Task: estimate the HSE06 ΔSCF result for a C atom (bonded to 4 Si at 1.79 to 1.86 Å; 2.7 Å from the defect's centre; 1.6 Å into the 4H-SiC from the interface at the Si face (0001) of 4H-SiC) at interstitial H (charge 0; spin moment 1 μB; 0.6 Å into the amorphous SiO2 from the interface at the Si face (0001) of 4H-SiC) in a stack of 4H-SiC with SiO₂ films on its polar faces (remark: atoms' shifts narrowly missed their lab check; one small model of the interface; the mean of any spin-split line).
Answer: E_B(C 1s) − ⟨E_B⟩(C 1s inside defect-free 4H-SiC) -0.71 eV

Q: What does RPBE on rescaled r2SCAN geometries (VASP) give for Sb_Ru at the (111) intrinsic stacking fault in Ru [Fm3̄m] (referenced to the corresponding site in the bulk crystal) (remark: not checked against measurements; the reference site may not be converged)?
A: The E_seg (hexagonal stacking, 1.1 Å from the fault midplane) is 0.738 eV, the relative energy of the site with local cubic stacking at a distance of 3.2 Å from the middle of the fault is 0.234 eV and the relative energy of the site with local cubic stacking at a distance of 5.4 Å from the middle of the fault is -0.049 eV.

Task: estimate the rev-vdW-DF2 result for TiBr₄ adsorbed on TiN(100) exposing both N and Ti atoms.
Answer: minimum adsorbate–surface Ti–N distance 1.96 angstrom, shortest Ti(adsorbate)–Ti(surface) bond length 3.04 angstrom, minimum adsorbate–surface Br–Ti distance 2.67 angstrom and titanium–bromine bond length in the adsorbate 2.54 angstrom

Q: What does PBEsol at r2SCAN's lattice give for Al on Hf's site next to N on O's site in monoclinic HfO2 [P21/c] (charge +3, at a 3-fold site of O, C1 symmetry)?
A: The length of the shortest N–O bond at the defect center is 1.307 angstrom and the average Al–O bond length over 3 bonds to the defect Al is 1.853 angstrom.

Task: estimate the r2SCAN meta-GGA result for a Zn atom (bonded to 4 O at 1.90 to 2.21 Å) in amorphous InGaZnO4 of low density (5.24 g/cm³) (defect-free, quenched sample 1) (remark: such values missed their lab check; a learned potential made the glass; the sign means little, as η is near 1).
Answer: electric quadrupole interaction constant C_Q(⁶⁷Zn) 25.8 MHz and η (EFG) 0.90

Task: estimate the r2SCAN+rVV10 result for 6.25 cat.% Ge-doped tetragonal ZrO₂ (P42/nmc), dopants filling adjacent cation planes in turn normal to the polar-phase c axis (fully relaxed Zr₃₀Ge₂O₆₄ supercell).
Answer: average volume per cation 33.39 Å3

Q: What does ωB97M-V//ωB97X-D3(BJ) give for the gas-phase dissociative electron attachment e⁻ + Al(NEt2) → Al + NEt2⁻ (remark: not checked against measurements)?
A: The 0 K thermochemical threshold energy is 3.08 eV.

Task: estimate the HSE06 hybrid DFT result for substitutional N on the O site in amorphous Ga-Zn-O (Ga:Zn = 1:5) (substitution at O sites coordinated to 1 Ga and 2 Zn, mean of 3 sites) (remark: a learned potential made the glass; not checked against measurements, and a related check on crystals missed).
Answer: ΔE for filling V_O with ½N₂ (q = 0 → -1, E_F = E_CBM, negative if favorable) 0.82 eV and ΔE for filling V_O with ½N₂ (q = +2 → -1, E_F = E_CBM, negative if favorable) 0.25 eV

Task: estimate the harmonic transition-state theory on rev-vdW-DF2 result for the reaction of adsorbed Ta(NH)Cl₂ with adsorbed H to form adsorbed Ta(NH)Cl and HCl on the N-terminated (101̄1) surface of ε-TaN (remark: this method missed its lab check on barriers; a lower path, on which other bonds change too, may exist; the barrier may be far too high, as the path may not begin at the reactant's lowest pose; the saddle is mainly another motion than the bond's breaking; a reactant or product has no intact minimum).
Answer: log10 of the forward rate constant in site⁻¹ s⁻¹ at 200 °C and unit coverages -24.7, log10 of the forward rate constant in site⁻¹ s⁻¹ at 300 °C and unit coverages -17.8 and log10 of the forward rate constant in site⁻¹ s⁻¹ at 400 °C and unit coverages -13.0

Q: What does r2SCAN+rVV10 give for one HF molecule in a-SiCN:H with 21 at.% H (modeled as Si₄₆N₃₂C₂₆H₂₈) (at rest in the deepest energy well of a single cell, centered 2.07 Å from the closest atom of the undisturbed matrix, with a closest contact of 1.44 Å between H and N) (remark: the glass is a bond-switching model; for the intact gas, which may also react with the glass)?
A: The QTAIM charge of the molecule is -0.13 e, the molecular bond length d is 1.046 angstrom, the max. glass-atom displacement is 0.10 angstrom and the strain energy of the glass network is 0.10 eV.

Q: What does ωB97M-V/SMD//B3LYP-D4 give for the intermediate in the aqueous cleavage of the Si-O bond of Si(OH)3-OZr(OH)3 (a cluster model of a silicate of Zr) by H3PO4 (3 further explicit waters, etchant at 1 mol/L, associative path; at this point: adduct)?
A: The Wiberg bond index of the Si–O bond to the leaving group is 0.47, the IAO charge on the central Si atom is 1.89 e and the IAO-derived partial atomic charge on the O being displaced is -0.82 e.

Q: What does RPBE//rev-vdW-DF2 give for CNH adsorbed on NiSi(111) exposing both Ni and Si atoms (remark: the same calculation in rev-vdW-DF2 missed its lab check)?
A: The E_form (ref. CH₄(g), NH₃(g), H₂(g)) is 2.43 eV.

Q: What does HSE06 + transition-state theory with a kT/h prefactor give for host O atom near the interface of a-Al₂O₃ on a-In₃GaZn₂O₈ (1.1 Å into the amorphous In3GaZn2O8 from interface 1, total charge +1, reaction: O-H → H on another O, sought towards the channel's middle) (remark: one path at one site in one model; may include a change elsewhere in the stack; not checked against measurements)?
A: The lg(k_f/s⁻¹), ZPE-corrected, at 125 °C is -9.1, the lg(k_f/s⁻¹), ZPE-corrected, at 400 °C is 0.1, the base-10 logarithm of the reverse rate constant (s⁻¹) including zero-point energy at 125 °C is 8.0 and the base-10 logarithm of the reverse rate constant (s⁻¹) including zero-point energy at 400 °C is 10.2.

Q: What does PBEsol on rescaled r2SCAN geometries give for N trapped at a vacancy in Pt [Fm-3m] (vacancies in equilibrium, under 1 bar each of NH3 and H2, if no compound forms) (remark: not checked against measurements; run without spin, though r2SCAN would give the crystal moments; a site further from the vacancy may bind it more)?
A: The log10 of the nitrogen solubility (atoms per host atom) at 100 °C is -46.7, the log10 of the nitrogen solubility (atoms per host atom) at 400 °C is -24.8 and the log10 of the nitrogen solubility (atoms per host atom) at 800 °C is -14.5.

Task: estimate the r2SCAN meta-GGA result for an In atom (bonded to 5 O at 2.01 to 2.36 Å) in amorphous In-Zn oxide (In:Zn = 1:1) (defect-free, quenched sample 4) (remark: such values missed their lab check, which had only other elements; a learned potential made the glass).
Answer: ¹¹⁵In NQCC (C_Q) -411 MHz and η (EFG) 0.67

Q: What does transition-state theory on HSE06-D3(BJ)//r2SCAN+rVV10 give for H2 adsorbed on a full inhibitor layer of butylphosphonic acid (bound by BuPO3H2 + OH* → PC4H10O3* + H2O; 0.7 per nm²) on SiOCH, modeled as methylated amorphous SiO₂ with 2.8 Si-CH₃ and 1.4 OH per nm² (1.45 nm² periodic slab model) (remark: r2SCAN+rVV10 missed its lab check on layers' densities and losses; one patch of a glass that a learned potential made; the slab may have a lower form)?
A: The log10 of the rate constant for non-dissociative desorption in s⁻¹ at 450 °C is 13.1.

Q: What does harmonic transition-state theory on optB88-vdW//rev-vdW-DF2 give for the reaction MoO2(CH3)I* + H* → MoO2I* + CH4* on Mo(321) (remark: the same calculation in rev-vdW-DF2 missed its lab check on barriers; only an estimate, as no saddle converged)?
A: The log10 of the forward rate constant in site⁻¹ s⁻¹ at 200 °C and unit coverages is -2.6, the log10 of the forward rate constant in site⁻¹ s⁻¹ at 300 °C and unit coverages is 0.2, the log10 of the forward rate constant in site⁻¹ s⁻¹ at 400 °C and unit coverages is 2.2 and the log10 of the reverse reaction rate per site in s⁻¹ at unit coverages and 300 °C is 4.7.

Task: estimate the r2SCAN meta-GGA result for a Ga atom (bonded to 5 O; 3.06 Å from the defect) at interstitial H (charge -1; as a hydroxyl; nearest metals Ga at 2.4 Å, Ga at 2.7 Å, Ga at 2.8 Å, Ga at 2.9 Å and Ga at 3.1 Å) in amorphous form of Ga₂O₃ (remark: not checked against measurements; a learned potential made the glass; metals trap two of the electrons, and in HSE06 such forms are almost never as stable as charge +1; without the cell's charged background, about 0.2 eV higher per unit of positive charge; with the core hole its sign may differ).
Answer: Ga 1s XPS binding energy shift (initial-state approximation) referenced to the mean of all Ga sites in the defect-free film 0.07 eV and defect-induced initial-state shift in the Ga 1s binding energy of the same atom 0.10 eV

Q: What does harmonic transition-state theory on rev-vdW-DF2 give for CH₃C(O)₂CHC(CH₃)O(ad) → acac(ad) + O(ad) on rhodium (211) (acac: acetylacetonate) (remark: this method missed its lab check on barriers)?
A: The log10(k_1/s⁻¹), forward step, T = 200 °C is 9.3, the log10(k_1/s⁻¹), forward step, T = 300 °C is 10.0, the log10(k_1/s⁻¹), forward step, T = 400 °C is 10.4 and the log10 of the reverse reaction rate per site in s⁻¹ at unit coverages and 300 °C is 0.8.

Q: What does rev-vdW-DF2//r2SCAN+rVV10 give for the reaction Si2Cl6(g) → SiCl3* + SiCl3* (dissociative adsorption) at the two atoms of one dimer (bare Si and bare Si) on hydrogen-passivated (2×1) reconstruction of the silicon (001) surface, outside the reaction site (2.36 nm² simulation cell) (remark: not checked against measurements)?
A: The adsorption energy before reaction (negative if bound) is -0.52 eV and the product energy referenced to the separated reactants is -2.81 eV.

Q: What does HSE06 hybrid DFT give for a silicon vacancy (V_Si) in the vicinity of the Si(110)-SiO₂ interface (1.0 Å into the Si from interface 1, at a site bonded to 1 O + 3 Si, Fermi level at the VBM of Si, against Si) (remark: one site in one model; includes a wider rearrangement of the stack; not converged with the cell's size; not checked against measurements)?
A: The ΔH_f (q = +2) is 2.06 eV.

Task: estimate the transition-state theory on HSE06-D3(BJ)//r2SCAN+rVV10 result for the reaction [C2F3O2]* + HfCl4 → Cl* + [C2F3O2]HfCl3 at a full inhibitor layer of CF3COOH (bound by CF3COOH + NH2* → C2O2F3* + NH3; 3.4 per nm²) on amorphous Si₃N₄ surface with 4.3 NH₂ nm⁻² and 4.3 NH nm⁻² (at a gas pressure of 10 Pa, in a 1.16 nm² simulation cell) (remark: not checked against measurements; its edge-sharing tetrahedra may be unusually reactive; one patch of a glass that a learned potential made; the slab has a lower form; with estimated vibrations).
Answer: log10 of the rate constant from the adsorbed state in s⁻¹ at 250 °C -6.8

Q: What does r2SCAN+rVV10 give for the reaction Hf-O + H2O → Hf-OH + H-O of one molecule with one Hf-O bond in amorphous HfSiO4 (at one 2.1 Å bond picked for a low transition state, with the attacked Hf bonded to 5 O, and the leaving O to 3 Hf at angles of 97° and 108° to the bond, with the molecule beside it, before it reacts) (remark: a learned potential made the glass)?
A: The Bader charge on Hf at the site of attack is 2.66 e, the AIM charge on the departing oxygen atom is -1.28 e, the Bader charge of the oxygen from the molecule is -1.32 e and the Bader charge q(H) of the transferred atom is 0.68 e.

Task: estimate the r2SCAN meta-GGA result for substitutional Cl on the O site in amorphous In-Ga-O (In:Ga = 3:1) (O site originally coordinated by two Ga (1.81, 1.99 Å) and one In (2.10 Å), Fermi level at the CBM, referenced to ½Cl₂ and ½O₂) (remark: a learned potential made the glass; not checked against measurements; one site in one model).
Answer: charged-state formation energy (q = +1) 1.95 eV